Computed values

1. Zr6NiPb2 (space group P-62m): DFT-r2SCAN plasma frequency 3.51 eV, rms Fermi velocity 3.50 ×10⁵ m/s, resistivity times mean free path 14.3 ×10⁻¹⁶ Ω m², lowest plasma frequency 2.06 eV, highest plasma frequency 5.34 eV, resistivity times mean free path along best axis 6.32 ×10⁻¹⁶ Ω m²